Simulation summary

## Cu$_2$F$_6$Fe in P2$_1$/c
r²SCAN+U results
energy above competing phases: 22 meV/atom

## Co$_4$GaNi$_8$Zn$_3$ in P4/mmm
r2SCAN results
energy above competing phases: 60 meV/atom
cohesive energy: 4.07 eV/atom
states at Fermi level: 0.55 per eV per atom

## Mo$_{19}$O$_{49}$ in P1
r²SCAN+U results
energy above competing phases: 40 meV/atom

## AgCMo$_6$ in Cm
r2SCAN results
energy above competing phases: 67 meV/atom

## FeNb$_{15}$O$_{11}$ in P4/mmm
r2SCAN results
energy above competing phases: 71 meV/atom
states at Fermi level: 0.44 per eV per atom